First-principles data

[DFT (PBEsol)] Cd5Se4Te (space group I4/mmm) (remark: without LO-TO splitting): highest-frequency Γ mode without LO–TO splitting = 161 cm-1
[AM05] Heusler ZrNi₂In (space group Fm-3m) (remark: without LO-TO splitting): highest-frequency Γ mode without LO–TO splitting = 205 cm-1
[r²SCAN+SOC] orthorhombic Cu₃Ge, -0.75% biaxial strain in the (001) plane: density of electronic states g(E) within roughly 0.2 eV on either side of the Fermi level = 0.269 states/eV per atom, ΔE vs. the undeformed cell = 0.849 meV/atom, average in-plane stress (σxx + σyy)/2 (tensile > 0) = -1.338 GPa
[HSE06 hybrid DFT] trigonal F6 Ni1 Pb2 (space group P-3), on the lattice of Sn2NiF6: calculated electronic band gap = 5.44 eV
[PET-MAD-S 1.6 (machine-learned potential)] trigonal Al2 Cu1 Pt3 (space group P3m1), +2.4% biaxial strain in the (0001) plane: minimum optical phonon frequency ω_min at the Γ point (imaginary modes negative) = 44.73 cm-1
[HSE03] orthorhombic As1 Fe4 Sb1 (space group Imma): average volume per atom = 15.8 Å3/atom
[PBEsol+SOC] trigonal Ge3 Ru2 Si1 (space group P3m1), on the lattice of Sn2SiGe3: calculated electronic band gap = 0.00 eV
[HSE06 hybrid DFT] CdHgZn4Te6 (space group P3m1) (remark: without LO-TO splitting): highest-frequency Γ mode without LO–TO splitting = 193 cm-1